Computed values

Ni<sub>3</sub>Co<sub>2</sub>Cu in P-3m1 by PBEsol+DMFT -> maximum PM-phase persistent d-shell moment 1.675 μ_B, largest instantaneous d-shell moment m<sub>inst</sub> 1.879 μ_B
Ag<sub>2</sub>MnPbTe<sub>4</sub> in I-42m, constrained to the Ag<sub>2</sub>HgPbTe<sub>4</sub> lattice by PBEsol+DMFT -> maximum PM-phase persistent d-shell moment 4.261 μ_B, largest instantaneous d-shell moment m<sub>inst</sub> 4.324 μ_B
Ti<sub>2</sub>InAlC in P4/mmm by PBEsol+DMFT -> maximum PM-phase persistent d-shell moment 0.183 μ_B, largest instantaneous d-shell moment m<sub>inst</sub> 1.614 μ_B, mass enhancement m*/m 1.207
Nb<sub>2</sub>MoRh in Fm-3m by PBEsol+DMFT -> maximum PM-phase persistent d-shell moment 0.142 μ_B, largest instantaneous d-shell moment m<sub>inst</sub> 1.728 μ_B, mass enhancement m*/m 1.131
MnPd<sub>2</sub>PtO<sub>6</sub> in Cmmm, +0.75% biaxial strain parallel to (001) by PBEsol+DMFT -> maximum PM-phase persistent d-shell moment 4.783 μ_B, largest instantaneous d-shell moment m<sub>inst</sub> 4.807 μ_B
NiGe in Pm-3m by PBEsol+DMFT -> maximum PM-phase persistent d-shell moment 0.044 μ_B, largest instantaneous d-shell moment m<sub>inst</sub> 0.960 μ_B, mass enhancement m*/m 1.164
Ru<sub>4</sub>PtAl<sub>5</sub> in P4/mmm by PBEsol+DMFT -> maximum PM-phase persistent d-shell moment 0.132 μ_B, largest instantaneous d-shell moment m<sub>inst</sub> 1.396 μ_B, mass enhancement m*/m 1.170
BaSrFe<sub>2</sub>O<sub>6</sub> in Fm-3m by PBEsol+DMFT -> maximum PM-phase persistent d-shell moment 3.762 μ_B, largest instantaneous d-shell moment m<sub>inst</sub> 3.923 μ_B
HfMo<sub>3</sub>C<sub>2</sub>N<sub>2</sub> in P3m1 by PBEsol+DMFT -> maximum PM-phase persistent d-shell moment 0.088 μ_B, largest instantaneous d-shell moment m<sub>inst</sub> 1.734 μ_B, mass enhancement m*/m 1.095
GdFe<sub>2</sub> in F-43m by PBEsol+DMFT -> maximum PM-phase persistent d-shell moment 1.183 μ_B, largest instantaneous d-shell moment m<sub>inst</sub> 2.105 μ_B, mass enhancement m*/m 2.593
CaPdN in P4<sub>2</sub>/mmc, constrained to the CaNiN lattice by PBEsol+DMFT -> maximum PM-phase persistent d-shell moment 0.000 μ_B, largest instantaneous d-shell moment m<sub>inst</sub> 0.851 μ_B, mass enhancement m*/m 1.034
NbZn<sub>2</sub>Ga in P4/mmm by PBEsol+DMFT -> maximum PM-phase persistent d-shell moment 0.000 μ_B, largest instantaneous d-shell moment m<sub>inst</sub> 1.724 μ_B, mass enhancement m*/m 1.083
α-VIr, -1.5% axial strain in the [100] direction by PBEsol+DMFT -> maximum PM-phase persistent d-shell moment 0.298 μ_B, largest instantaneous d-shell moment m<sub>inst</sub> 1.838 μ_B, mass enhancement m*/m 1.345
Ta<sub>5</sub>V in Cmmm, +0.75% biaxial strain parallel to (010) by PBEsol+DMFT -> maximum PM-phase persistent d-shell moment 0.557 μ_B, largest instantaneous d-shell moment m<sub>inst</sub> 1.941 μ_B, mass enhancement m*/m 1.141
TiCoPtAl in I-4m2 by PBEsol+DMFT -> maximum PM-phase persistent d-shell moment 0.271 μ_B, largest instantaneous d-shell moment m<sub>inst</sub> 1.578 μ_B, mass enhancement m*/m 1.354
MoP in P-6m2, +0.5% biaxial strain in the (0001) plane by PBEsol+DMFT -> maximum PM-phase persistent d-shell moment 0.091 μ_B, largest instantaneous d-shell moment m<sub>inst</sub> 1.718 μ_B, mass enhancement m*/m 1.093